interstitial H near the interface of pseudomorphic In0.5Ga0.5As on InP(001), 1.1 Å into the InP from interface 1, bonded to 1 P at charge +1, bonded to 2 In at charge -1
functional: HSE06 hybrid DFT
remark: one site in one model; this method missed its lab check
Fermi-contact term A_iso for In-115, atom of highest spin density, q = 0: 3750.5 MHz

Zn_i at the a-SiO2/a-InGaZnO4 interface (model no. 2), 0.7 Å from interface 1 in a-SiO2, bonded to 4 O for q = +2 and to 4 O for q = 0
functional: HSE06 hybrid DFT
remark: one site in one model; this method missed its lab check
Fermi-contact term A_iso for In-115, atom of highest spin density, q = +1: 10705.7 MHz

a P vacancy near the interface of HfO2 on In-terminated InP(001), 2.0 Å into the InP from interface 2, the lower cation-terminated (001) face of InP against HfO2, at a site bonded to 4 In
functional: HSE06 hybrid DFT
remark: one site in one model; this method missed its lab check
Fermi-contact term A_iso for In-115, atom of highest spin density, q = -4: 4577.3 MHz

missing As atom with added H near the Al2O3-on-As-terminated-In0.5Ga0.5As(001) interface, at a depth of 1.1 Å in In0.5Ga0.5As, measured from interface 1 between its upper As-terminated (001) face and Al2O3
functional: HSE06 hybrid DFT
remark: one site in one model; this method missed its lab check
Fermi-contact term A_iso for In-115, atom of highest spin density, q = +1: 3852.2 MHz